First-principles data

weberite-type La3TaO7 in Cmcm, (011) surface, ending in O over 2 O by r2SCAN meta-GGA => γ_surf 0.84 J m-2
monoclinic arsenic selenide in C2/m, (001) surface, terminated by As over Se by r2SCAN+rVV10 => γ_surf 0.27 J m-2
monoclinic C8HN4O2Rb in P2_1/c, (100) surface, terminated by a half layer of OH over a half layer of RbCN2, a half layer of CN, a half layer of C, a half layer of CO, a half layer of CN, a half layer of C, a half layer of C, a half layer of CN, a half layer of CO, a half layer of C, a half layer of CN, a half layer of RbCN2, a half layer of OH and OH by r2SCAN+rVV10 => γ_surf 0.22 J m-2
hexagonal Mg2Mo3O8 in P6_3mc, (10-10) surface, terminated by a half layer of O over O by r2SCAN+U => γ_surf 2.16 J m-2
orthorhombic KCuUS3 in Cmcm, (100) surface, terminated by KCuUS3 over KCuUS3 by r2SCAN meta-GGA => γ_surf 0.76 J m-2
tetragonal Ga2SnTe in I-42d, (001) surface, terminated by a half layer of Ga over SnTe by r2SCAN+rVV10 => γ_surf 0.77 J m-2
NiSbS in P213, (110) surface, ending in S over Ni by r2SCAN meta-GGA => γ_surf 0.74 J m-2
monoclinic Ba3Sb4O in P2_1/c, (001) surface, terminated by Ba over Ba and Sb by r2SCAN+rVV10 => γ_surf 0.51 J m-2